DFT results

* LaO₂STi (space group P4/mmm): SevenNet-0 (machine-learned potential) incompressibility 143 GPa
* GdAlO₃ (gadolinium aluminate) (space group C2/m): DFT (PBE) maximum local spin moment 6.770 μ_B; vs lab value: GdAlO3 (Pnma): ordered moment 6.1 μB (for Gd, below 0.83 of the Néel temperature, neutron diffraction)